Computed values

DFT (PBEsol) gives the (221) surface plane of GaIn2Na (P4/mmm, #123) a surface energy σ of 0.43 J/m². r²SCAN+rVV10 predicts that the (110) surface plane of SnAg2TeS2 (Cmc2_1, #36) (remark: perhaps lowered by a distortion) has a surface energy σ of 0.39 J/m². r2SCAN meta-GGA gives the (201) surface plane of epsilon-iron monosilicide a surface energy σ of 2.13 J/m². r²SCAN+U gives the (100) surface plane of nickel(II) pyrovanadate (Ni2V2O7) (P2_1/c, #14) a surface energy σ of 0.85 J/m².